DFT results

We ran HSE06 hybrid DFT on TiAu5 in Cmmm, #65 and found that its E_form is -0.17 eV atom⁻¹.
When RbAgSe in P63/mmc, #194 is calculated with GAM, the V/N is 32.8 Å^3/atom.
When Ru2AlNi in Pmm2 is calculated with DFT (PBEsol), the E_form is -0.21 eV atom⁻¹.
We ran r2SCAN+D3(BJ) on Ac2SeSBr2 in P-4m2, #115 and found that its total (electronic + ionic) dielectric constant is 11.7.